Computed values

crystal & symmetry & case & theory & remark & result \\
\hline
zirconium oxide Zr2O & P42/mnm & - & OFR2 & - & theoretical E_gap 0.00 eV \\
Rb2MoCl4Br2 & I4/mmm & on the lattice of Cs2MoCl4Br2 & PBEsol & - & lowest optical phonon frequency at Γ (imaginary shown as negative) 11.72 1/cm \\
hafnium molybdenum germanide HfMoGe2 & R-3m & - & PET-MAD-S 1.6 (machine-learned potential) & - & bulk modulus K 141 GPa \\
CaMgS2 & P4/mmm & - & HSE06 & - & theoretical minimum direct band gap 3.367 eV; hole effective mass (harmonic mean over directions) 0.458 m0 \\
beryllium gold gallium selenide Be2AuGaSe4 & I-42m & - & PBEsol & - & E_f -0.50 eV atom⁻¹ \\
Rh-Pt-Zn compound RhPt2Zn & Cmmm & -1.5% biaxial strain in the (001) plane & r2SCAN & - & lowest optical phonon frequency at Γ (imaginary shown as negative) 70.33 1/cm \\
W-Pd-Ag compound WPd2Ag & P4/mmm & - & MACE-MPA-0 (machine-learned potential) & - & C44 66.67 GPa; ν (Hill average) 0.326; polycrystalline longitudinal sound velocity 4.308 km/s; transverse acoustic velocity vT in polycrystalline form 2.188 km/s; Debye temperature from elastic constants 289.5 K \\
Ga2AlBP4 & R3m & -0.75% biaxial strain in the (11-20) plane & r2SCAN & doubtful & mean high-frequency relative permittivity 9.057; zero-frequency electronic refractive index (directional average) 3.010 \\
lanthanum aluminum sulfide LaAlS2 & Pmn21 & - & mBJ & - & theoretical E_gap 1.38 eV \\
ordered TlBr0.6I0.4 & C2/m & - & OFR2 & doubtful: it includes the strain energy of another functional's geometry & E_f -0.91 eV atom⁻¹ \\
copper tin telluride CuSnTe2 & R-3m & - & r2SCAN & - & phonon-induced electrical resistivity parallel to the basal plane at room temperature 26.61 μΩ-cm; phonon-limited resistivity along the c axis at room temperature 23.66 μΩ-cm; λe-ph 0.500; average distance an electron travels between collisions at room temperature 8.981 nm \\
francium potassium fluoride FrKF2 & R-3m & -3.6% biaxial strain in the (0001) plane & r2SCAN & - & perpendicular strain ε⊥ along the (0001) normal 3.612 % \\
Cs3F2Br & P-3m1 & - & r2SCAN+SOC & - & E_f -2.58 eV atom⁻¹ \\
Ca-Sc-Cu-Al compound CaScCu2Al2 & P-3m1 & - & vdW-DF3-opt2 & - & E_f -0.38 eV atom⁻¹ \\
CuAuSn & F-43m & - & PBEsol & - & average DOS within approximately ±0.2 eV of the Fermi level 0.371 states/eV per atom; mean Fermi speed 11.09 10⁵ m/s; C11 101.8 GPa; C12 102.7 GPa; C44 7.79 GPa; polarization-averaged intraband plasma energy 7.803 eV \\
CdSbO2F & P21/m & -0.5% biaxial strain in the (100) plane & rVV10 & - & strain energy 0.325 meV per atom; ⟨σ∥⟩ (tension positive) -0.652 GPa \\
indium tin oxide In4SnO8 & C2/m & -1.6% uniaxial strain along [001] & PBEsol & doubtful & static k value 11.3 \\
hafnium niobium carbide HfNb2C3 & P-3m1 & - & r2SCAN & - & ρλ along the c-axis 15.10 10⁻¹⁶ Ω m² \\
ordered Cd0.75Zn0.25Se & R3m & - & PET-MAD-S 1.6+D3(BJ) (machine-learned potential) & - & E_f -0.75 eV atom⁻¹ \\
ordered WS1.5Te0.5 & Imm2 & - & rVV10 & - & E_f -0.64 eV atom⁻¹ \\
Cu2AlGaTe4 & I-4 & - & r2SCAN & - & cell volume per atom 27.4 Å^3/atom \\
FeRu3Ga12 & Amm2 & +2.4% biaxial strain in the (001) plane & AM05 & - & theoretical minimum direct band gap 0.431 eV \\
Ga3Al2N4P & Cm & -1% biaxial strain in the (010) plane & HISS & - & cell volume per atom 12.0 Å^3/atom \\
LaPtAsO6 & P312 & - & HISS & - & theoretical E_gap 5.33 eV \\